Simulation summary

compound; system; theory; remark; stable charge state q at E_F = E_V (In0.5Ga0.5As) [e]; stable charge q at the In0.5Ga0.5As conduction-band edge Fermi level position [e]
V_Ga near the interface of Al2O3 with the (110) face of In0.5Ga0.5As; interface 1, upper (110) surface of In0.5Ga0.5As adjoining Al2O3: site 5.0 Å within In0.5Ga0.5As, bonded to 4 As; HSE; "one site in one model; shallow levels aren't counted; includes a wider rearrangement of the stack; the defect moves or rebonds away from this site"; 1; -3